Computed values

We ran r²SCAN on Ca4ZnAl3 (Pmm2) and found that its cell volume per atom is 27 Å3/atom.
When Ti3VFe4 (P4/mmm) is calculated with r²SCAN, the cell volume per atom is 13 Å3/atom.
When MnNi6Zn3 (P2_1/m) is calculated with r²SCAN, the cell volume per atom is 11 Å3/atom.
We ran r²SCAN on TiCuAu (I4mm) and found that its cell volume per atom is 15 Å3/atom.
We ran r²SCAN on BiSc2NbO8 (Cmmm) and found that its cell volume per atom is 12 Å3/atom.
When ZrPdGa (P-6m2) is calculated with r²SCAN, the cell volume per atom is 17 Å3/atom.
We ran r²SCAN on YGaSn (P3m1) and found that its cell volume per atom is 24 Å3/atom.
When LiCeTe2 (R-3m) is calculated with r2SCAN+rVV10, the cell volume per atom is 31 Å3/atom.